Within r2SCAN on HSE06 geometries, Y_Zr-La_Hf in HfZrO₄ [Pc, no. 7] (polar orthorhombic phase, Hf and Zr in alternate (001) planes, charge -1, spin 1/2, about C1 symmetry, nucleus: Zr with 7 O at 2.04 to 2.22 Å, 3.19 Å from the atom with the most spin) (remark: this charge is never the stable one; the defect's images may have set the spin's place) is found to have a ⁹¹Zr quadrupole coupling constant CQ of 18.7 MHz and a ∫(ρ↑ − ρ↓) dV over the atom's Voronoi cell of -0.006 electrons.

Within DD-PBE0 on HSE06 geometries, Al on Zr's site next to Al on Zr's site in monoclinic ZrO2 [P21/c] (charge -1, spin 1/2, about C1 symmetry, nucleus: Zr with 7 O at 2.09 to 2.25 Å, 4.0 Å from the atom with the most spin) (remark: this charge is never the stable one) is found to have a ⁹¹Zr quadrupole coupling constant CQ of -36.5 MHz and a ∫(ρ↑ − ρ↓) dV over the atom's Voronoi cell of 0.001 electrons.